{"formula": "TiAl3", "sg": "#139", "case": "Pt dissolved, chemical-potential range limited by precipitation of the pure elements or by vacancies forming spontaneously, without other compounds as competing phases", "xc": "PBEsol on r2SCAN geometries", "remark": "the same calculation in r2SCAN missed its lab check; this route is in doubt", "equilibrium activation energy Q for diffusion via Al vacancies in the Ti-rich limit, measured from its lowest-energy site [eV]": 3.11, "equilibrium activation energy Q for diffusion via Al vacancies in the Al-rich limit, measured from its lowest-energy site [eV]": 4.30}
{"formula": "CuAl2", "sg": "I4/mcm", "case": "dissolved Ta, rich limits set by the pure elements or spontaneous vacancies, ignoring other compounds", "xc": "RPBE on r2SCAN geometries", "remark": "the same calculation in r2SCAN missed its lab check", "equilibrium activation energy Q for diffusion via Al vacancies in the Cu-rich limit, measured from its lowest-energy site [eV]": 1.81, "equilibrium activation energy Q for diffusion via Al vacancies in the Al-rich limit, measured from its lowest-energy site [eV]": 2.04}